First-principles data

Q: What does vdW-DF-cx give for L12 HfIr3?
A: The C44 is 226.9 GPa, the Hill-averaged Poisson ratio is 0.273, the polycrystalline longitudinal sound velocity is 5.049 km/s, the transverse elastic wave velocity in the polycrystal is 2.821 km/s and the Debye temperature (elastic) is 377.1 K.

Q: What does MACE-MPA-0 (machine-learned potential) give for Ti3Ta2Co4Cu (space group P4mm, No. 99) (remark: doubtful: it relaxed to a cell whose proportions differ from the given one's by over 8%)?
A: The C44 is 64.34 GPa, the Hill-averaged Poisson ratio is 0.382, the polycrystalline longitudinal sound velocity is 4.861 km/s, the transverse elastic wave velocity in the polycrystal is 2.127 km/s and the Debye temperature (elastic) is 298.2 K.

Task: estimate the LDA result for B1 NbC.
Answer: C44 182.0 GPa
Experimentally, NbC (Fm-3m) has a C44 of 150 GPa (rock salt, single crystal).

Task: estimate the PET-MAD-S 1.6 (machine-learned potential) result for Sn2CGe (space group R3m).
Answer: C44 30.67 GPa